interstitial H at the Σ3 (111)[1-10] symmetric tilt grain boundary in CsCl-type NiAl, 3.52 solute atoms per nm² | r2SCAN | minimum H–Ni separation: 1.59 Å | Bader partial charge on the H solute: -0.56 e | GB expansion along the plane normal, referenced to the clean GB: 0.09 Å
H_i at the (111) twin boundary in NiSi (MnP structure), 2.63 solute atoms per nm² | r2SCAN | minimum H–Ni separation: 1.66 Å | Bader partial charge on the H solute: -0.19 e | GB expansion along the plane normal, referenced to the clean GB: 0.08 Å
nickel [Fm-3m], interstitial hydrogen atom (H<sub>i</sub>), ferromagnetic, another low site, H next to 4 Ni, 1.54 Å from the nearest ideal Ni site | RPBE | d<sub>min</sub>(H-Ni): 1.63 Å
trinickel aluminide [Pm-3m], H bound to the Al vacancy, H next to 5 Ni, one Ni atom moved from its own site to a site of Al | r2SCAN (remark: run without spin, though r2SCAN would give the crystal moments) | d<sub>min</sub>(H-Ni): 1.75 Å | H–vacancy distance (vacancy on the nearest ideal Ni site): 1.70 Å